First-principles data

NdAc7O8Te4 in P21/m by DFT-r2SCAN (remark: 4f levels left out) → calculated band gap 2.58 eV